First-principles data

## beta-Ti, at a pressure of 3 GPa
DFT-PBE results
lattice constant a: 3.221 Å
density: 4.758 g/cm³
mean distance to the nearest neighbour: 2.789 Å
shortest distance from Ti to its first shell of neighbours: 2.789 Å
longest distance from Ti to its first shell of neighbours: 2.789 Å
change in volume: -2.655 %
experiment: Ti (β (bcc), Im-3m) at ambient pressure: a = 3.307 Å (above 900 °C); Ti (β, bcc, Im-3m) at ambient pressure: density 4.32 g/cm³ (high-temperature phase, actual measurement temperature unclear)

## orthorhombic europium chromium manganese antimonide (Eu2CrMnSb4) in Imm2
DFT-PBEsol results
remark: doubtful
density of states within about 0.2 eV of the Fermi level: 0.983 states/eV per atom
spin polarisation near the Fermi level: 3.06 %